Calculated properties

crystal	symmetry	system	theory	remark	result
calcium fluoride	Fm-3m, No. 225	Vac_Ca–O_F complex	PBE0	O_F–v_Ca(-3) may not be converged; O_F–v_Ca can rearrange into a lower defect	binding energy Eb (O_F^- + Vac_Ca^2- → (O_F–Vac_Ca)^3-, energy cost of separating the pair) -1.77 eV
silicon	-	Si_i–Sn_Si complex	HSE06 hybrid DFT	-	binding energy Eb (p-type limit, EF = Ev, energy cost of separating the pair) 0.11 eV; binding energy Eb (EF = Ev + Eg/2, energy cost of separating the pair) 0.11 eV; binding energy Eb (n-type limit, EF = Ec, energy cost of separating the pair) -0.07 eV; binding energy Eb (neutral defects, energy cost of separating the pair) -0.05 eV
monoclinic hafnium dioxide	-	W_Hf–La_Hf complex	r2SCAN meta-GGA	-	binding energy Eb (La_Hf^0 + W_Hf^2+ → (La_Hf–W_Hf)^2+, energy cost of separating the pair) 0.36 eV; binding energy Eb (La_Hf^- + W_Hf^2+ → (La_Hf–W_Hf)^+, energy cost of separating the pair) 0.69 eV; binding energy Eb (La_Hf^- + W_Hf^+ → (La_Hf–W_Hf)^0, energy cost of separating the pair) 0.41 eV; binding energy Eb (La_Hf^- + W_Hf^0 → (La_Hf–W_Hf)^-, energy cost of separating the pair) 0.16 eV; binding energy Eb (La_Hf^- + W_Hf^- → (La_Hf–W_Hf)^2-, energy cost of separating the pair) 0.04 eV
sinoite (disilicon dinitride oxide)	-	H_i–Vac_N complex	PBE0	v_N–H_i can rearrange into a lower defect; v_N can rearrange into a lower defect	binding energy Eb (Vac_N^+ + H_i^+ → (Vac_N–H_i)^2+, energy cost of separating the pair) -0.15 eV; binding energy Eb (Vac_N^- + H_i^- → (Vac_N–H_i)^2-, energy cost of separating the pair) 0.40 eV